VTaS4 (P-1) / DFT (PBEsol) / theoretical band gap 0.00 eV
Nb4Ta3Mo2 (P-3m1) / TM / theoretical band gap 0.00 eV
TiSe (P63/mmc) / HSEsol / theoretical band gap 0.00 eV
cubic pyrochlore Ca2Ta2O7, +1% [110] uniaxial strain / DD-RSH-CAM / theoretical band gap 4.54 eV
RbOsOBr4 (C2/m) / r2SCAN+D3(BJ) / theoretical band gap 0.00 eV
hcp Cu, (0001) biaxial strain, ε = +3% / DFT (PBEsol) / theoretical band gap 0.00 eV [expt.: unstrained Cu (phase not stated): band gap = 0 eV (a metal, no gap)]
La3O8 (P-62m) / r2SCAN meta-GGA / theoretical band gap 0.00 eV
Nb3AlN2 (P63/mmc), (0001) biaxial strain, ε = -1% / HSE06 hybrid DFT / theoretical band gap 0.00 eV
MgMnSe2 (P4/mmm), under an applied pressure of 10 GPa / HSE06 hybrid DFT (remark: not the ground state; doubtful) / theoretical band gap 0.44 eV
Co4Fe3Ni (P-4m2), at 3 GPa / DFT-LDA (remark: doubtful) / theoretical band gap 0.00 eV
MgVO3 (Cmcm), +0.8% biaxial strain in the (100) plane / CAM-B3LYP / theoretical band gap 7.58 eV
NiCuAl2 (P4/mmm), under biaxial strain of +2% in the (001) plane, other dimensions fixed / HSE06 hybrid DFT / theoretical band gap 0.00 eV